corundum (aluminum(III) oxide), Al-site Ge (GeAl), charge state -3, off-center Ge, free-carrier scattering neglected, defect concentration 1×10²⁰ cm⁻³, directionally averaged by PBEsol (partly with r2SCAN force constants) + T-matrix and Boltzmann transport (remark: the same calculation in r2SCAN missed its lab check on dopants that give free carriers; the defect's scattering is probably a little low; may not be converged in the phonon mesh) -> lattice thermal conductivity at 300 K with defect scattering from force-constant changes only 22.3 W/mK
MgO (space group Fm-3m), Pt on Mg's site, neutral, 2 unpaired electrons, 1e20 defects/cm³ by PBEsol (partly with r2SCAN force constants) + T-matrix and Boltzmann transport (remark: the same calculation in r2SCAN missed its lab check; leaves out scattering by the defect's spin or reorientation) -> lattice thermal conductivity at 300 K with defect scattering from the mass difference only 41.9 W/mK, lattice thermal conductivity at 300 K with defect scattering from force-constant changes only 45.8 W/mK
AlN (aluminium nitride), Al-site Sn (SnAl), charge state -1, free-carrier scattering neglected, defect concentration 1 × 10²⁰ cm⁻³ by PBEsol (partly with r2SCAN force constants) + T-matrix and Boltzmann transport (remark: the same calculation in r2SCAN missed its lab check on dopants that give free carriers; the defect's scattering is probably a little low) -> κ<sub>lat</sub> perpendicular to c at 300 K 85.0 W/mK, κ<sub>L</sub> ∥ c at 300 K 90.8 W/mK
GaP (gallium monophosphide), P-site Sb (SbP), charge-neutral by PBEsol (partly with r2SCAN force constants) + T-matrix and Boltzmann transport (remark: the same calculation in r2SCAN missed its lab check) -> phononic thermal conductivity at 300 K with 1 × 10¹⁷ defects per cubic centimeter 96.2 W/mK, lattice thermal conductivity κ<sub>L</sub> (300 K, 1e18 defects/cm³) 90.5 W/mK, κ<sub>lat</sub>(300 K) at a defect concentration of 1×10¹⁹ cm⁻³ 68.8 W/mK, lattice thermal conductivity (LTC) with 1 × 10^20 defects/cm^3 at T = 300 K 38.9 W/mK, 300 K lattice thermal conductivity at a defect density of 1E21 cm-3 17.0 W/mK
4H-carborundum, C-site B (BC), 1×10²⁰ cm⁻³ defects of charge -1 on quasi-cubic C sites of the 4H lattice, ignoring scattering by free carriers by r2SCAN + T-matrix and Boltzmann transport (remark: this method missed its lab check on dopants that give free carriers; the defect's scattering is probably a little low; the change in the bonds probably reaches beyond the atoms calculated) -> κ<sub>lat</sub> perpendicular to c at 300 K 424 W/mK, κ<sub>L</sub> ∥ c at 300 K 345 W/mK
ZnInGaO<sub>4</sub> (IGZO) (space group R3m, no. 160), In-site Mg (MgIn), orientationally averaged, ordered configuration, 1×10²⁰ cm⁻³ defects in the -1 charge state, without scattering by free carriers by r2SCAN + T-matrix and Boltzmann transport (remark: this method missed its lab check on dopants that give free carriers; the real, disordered material conducts heat much less well) -> lattice thermal conductivity at 300 K with defect scattering from the mass difference only 23.1 W/mK
β-trisilicon tetranitride (space group P6<sub>3</sub>/m, no. 176), Si-site Ta (TaSi), +1 charge state, excluding phonon scattering by free carriers, isotropic average by PBEsol (partly with r2SCAN force constants) + T-matrix and Boltzmann transport (remark: the same calculation in r2SCAN missed its lab check on dopants that give free carriers; the defect's scattering is probably a little low; rough, as it's largely extrapolated to long waves; this method makes the pure crystal's conductivity far too high) -> 300 K lattice thermal conductivity at a defect density of 1E21 cm-3 15.0 W/mK
baddeleyite-type hafnium(IV) oxide, O-site C (CO), threefold-coordinated O site, -2 charge state, free-carrier scattering neglected, defect concentration 1×10²⁰ cm⁻³, directionally averaged by HSE06 (partly with r2SCAN force constants) + T-matrix and Boltzmann transport (remark: the same calculation in r2SCAN missed its lab check on dopants that give free carriers; the defect's scattering is probably a little low; the host's anharmonic force constants fit less well than usual) -> lattice thermal conductivity at 300 K with defect scattering from force-constant changes only 10.9 W/mK
zinc-blende AlAs (space group F-43m), Ta on Al's site, neutral, 2 unpaired electrons by HSE06 (partly with r2SCAN force constants) + T-matrix and Boltzmann transport (remark: the same calculation in r2SCAN missed its lab check; leaves out scattering by the defect's spin or reorientation) -> phononic thermal conductivity at 300 K with 1 × 10¹⁷ defects per cubic centimeter 99.3 W/mK, lattice thermal conductivity κ<sub>L</sub> (300 K, 1e18 defects/cm³) 93.4 W/mK, κ<sub>lat</sub>(300 K) at a defect concentration of 1×10¹⁹ cm⁻³ 68.9 W/mK, lattice thermal conductivity (LTC) with 1 × 10^20 defects/cm^3 at T = 300 K 30.5 W/mK, 300 K lattice thermal conductivity at a defect density of 1E21 cm-3 9.79 W/mK
beta-Ga2O3 (space group C2/m), Ni on Ga's site, octahedral Ga site, charge -1, 2 unpaired electrons, no free-carrier scattering, 1e20 defects/cm³, axes b < c < a by PBEsol (partly with r2SCAN force constants) + T-matrix and Boltzmann transport (remark: the same calculation in r2SCAN missed its lab check on dopants that give free carriers; the defect's scattering is probably a little low; leaves out scattering by the defect's spin or reorientation) -> lattice thermal conductivity along the a axis at 300 K 12.4 W/mK, lattice thermal conductivity along the b axis at 300 K 20.6 W/mK, lattice contribution to the thermal conductivity normal to both the a and b axes at 300 K 16.3 W/mK
Si (elemental silicon), Zn interstitial defect (Zn<sub>i</sub>), charge-neutral by r2SCAN + T-matrix and Boltzmann transport (remark: this method missed its lab check) -> phononic thermal conductivity at 300 K with 1 × 10¹⁷ defects per cubic centimeter 164 W/mK, lattice thermal conductivity κ<sub>L</sub> (300 K, 1e18 defects/cm³) 159 W/mK, κ<sub>lat</sub>(300 K) at a defect concentration of 1×10¹⁹ cm⁻³ 133 W/mK, lattice thermal conductivity (LTC) with 1 × 10^20 defects/cm^3 at T = 300 K 75.9 W/mK, 300 K lattice thermal conductivity at a defect density of 1E21 cm-3 28.5 W/mK
wurtzite GaN (space group P63mc), Ru on Ga's site, charge +1, no free-carrier scattering, 1e20 defects/cm³ by HSE06 (partly with r2SCAN force constants) + T-matrix and Boltzmann transport (remark: the same calculation in r2SCAN missed its lab check on dopants that give free carriers; the defect's scattering is probably a little low; from a small supercell, whose images affect the defect strongly) -> κ<sub>lat</sub> perpendicular to c at 300 K 154 W/mK, κ<sub>L</sub> ∥ c at 300 K 140 W/mK